Within r2SCAN meta-GGA, a Si dangling bond back-bonded to three C atoms near the Al2O3/4H-SiC(0001) interface (0.8 Å into the 4H-SiC from interface 1, the Si face, (0001), of 4H-SiC against Al2O3, total charge 0, reaction: Si• + HCl → Si-Cl + H) (remark: one path at one site in one model; the start was held apart, and is no minimum; a doubtful saddle; no saddle lies above both ends; the path dips below its end; only H's modes are counted; not checked against measurements) is found to have a ZPE correction to the forward barrier (H) of 0.000 eV, a ZPE correction to Ea,fwd with D in place of H of 0.000 eV, a zero-point shift of the backward barrier, protium of 0.156 eV, a zero-point vibrational energy correction to the reverse activation barrier, deuterium isotope of 0.110 eV, a ΔE_ZPE (reaction, H) of -0.156 eV and a ZPE correction to ΔE_rxn with D in place of H of -0.110 eV.
a Si dangling bond (backed by two Si and one Ge) near the interface of SiO2 on Si0.5Ge0.5(001) strained to Si (0.8 Å into the Si0.5Ge0.5 from interface 2, total charge 0, reaction: Si• + NH3 → Si-NH2 + H) was studied in r2SCAN meta-GGA (remark: one path at one site in one model; the bonds that change differ from those named; the released atom ends up bonded, not free; only H's modes are counted; not checked against measurements), where its ZPE correction to the forward barrier (H) equals -0.214 eV, its ZPE correction to Ea,fwd with D in place of H equals -0.151 eV, its zero-point shift of the backward barrier, protium equals -0.089 eV, its zero-point vibrational energy correction to the reverse activation barrier, deuterium isotope equals -0.063 eV, its ΔE_ZPE (reaction, H) equals -0.125 eV and its ZPE correction to ΔE_rxn with D in place of H equals -0.088 eV.
a near-interface dangling-bond defect on a C atom bonded to three Si atoms, in SiO2 on the polar (0001)/(000-1) surfaces of 4H-SiC (0.8 Å into the 4H-SiC from interface 2, the C face, (000-1), of 4H-SiC against SiO2, total charge 0, reaction: C-H + HF → C-F + H2) was studied in r2SCAN meta-GGA (remark: one path at one site in one model; an end point may not be fully relaxed; only H's modes are counted; not checked against measurements), where its ZPE correction to the forward barrier (H) equals -0.186 eV, its ZPE correction to Ea,fwd with D in place of H equals -0.131 eV, its zero-point shift of the backward barrier, protium equals 0.052 eV, its zero-point vibrational energy correction to the reverse activation barrier, deuterium isotope equals 0.037 eV, its ΔE_ZPE (reaction, H) equals -0.237 eV and its ZPE correction to ΔE_rxn with D in place of H equals -0.168 eV.
Within r2SCAN meta-GGA, a Si dangling bond (backed by three Si, a centre of the Pb family) near the interface of SiO2 on pseudomorphic Si0.75Ge0.25(110) with the in-plane lattice constant of Si (0.7 Å into the Si0.75Ge0.25 from interface 2, total charge 0, reaction: Si• + HF → Si-F + H) (remark: one path at one site in one model; the released atom ends up bonded, not free; only H's modes are counted; not checked against measurements) is found to have a ZPE correction to the forward barrier (H) of -0.209 eV, a ZPE correction to Ea,fwd with D in place of H of -0.148 eV, a zero-point shift of the backward barrier, protium of -0.079 eV, a zero-point vibrational energy correction to the reverse activation barrier, deuterium isotope of -0.056 eV, a ΔE_ZPE (reaction, H) of -0.131 eV and a ZPE correction to ΔE_rxn with D in place of H of -0.092 eV.
an unsaturated bond on a Si atom bonded to three O atoms, close to the interface of SiO2 on Si(001) (3.1 Å into the amorphous SiO2 from interface 1, total charge 0, reaction: Si-H → bare Si + H on a nearby anion) was studied in r2SCAN meta-GGA (remark: one path at one site in one model; only H's modes are counted; the same calculation in HSE06 missed its lab check), where its ZPE correction to the forward barrier (H) equals -0.087 eV, its ZPE correction to Ea,fwd with D in place of H equals -0.061 eV, its zero-point shift of the backward barrier, protium equals -0.154 eV, its zero-point vibrational energy correction to the reverse activation barrier, deuterium isotope equals -0.109 eV, its ΔE_ZPE (reaction, H) equals 0.067 eV and its ZPE correction to ΔE_rxn with D in place of H equals 0.047 eV.
Within r2SCAN meta-GGA, Si DB with Si_2O backbonding near the HfO2/Si(001) interface (0.6 Å into the Si from interface 2, the lower (001) face of Si against HfO2, total charge 0, reaction: among the atoms of Si-F + H2O, a step that breaks Si-F, Hf-O, O-Hf, Hf-O and O-H and forms Si-O, O-Hf, O-H, Hf-F and Hf-O) (remark: one path at one site in one model; a more direct path may be much lower; an end point may not be fully relaxed; the products have a lower arrangement; only H's modes are counted; not checked against measurements) is found to have a ZPE correction to the forward barrier (H) of -0.026 eV, a ZPE correction to Ea,fwd with D in place of H of -0.018 eV, a zero-point shift of the backward barrier, protium of 0.015 eV, a zero-point vibrational energy correction to the reverse activation barrier, deuterium isotope of 0.010 eV, a ΔE_ZPE (reaction, H) of -0.041 eV and a ZPE correction to ΔE_rxn with D in place of H of -0.029 eV.